We ran hybrid DFT (HSE06) on the (1 0 0) surface of MgPb4Se5 (C2/m, monoclinic) (12.2 Å film) and found that its avg. NN distance rNN is 2.764 Å, its film thickness t from the outermost nuclear positions is 10.57 Å and its min. internuclear distance is 2.565 Å. We ran hybrid DFT (HSE06) on the (11-20) surface of CaSnTeO6 (P312, trigonal) (10.6 Å film) and found that its avg. NN distance rNN is 1.947 Å, its film thickness t from the outermost nuclear positions is 9.928 Å and its min. internuclear distance is 1.809 Å.